crystal & symmetry & system & functional & DOS within ~0.2 eV of E_F [states/eV per atom] \\
\hline
Li₂GaPTe & P4/mmm, No. 123 & (110) facet, 7.7 Å thin film & GGA-PBEsol & 0.365 \\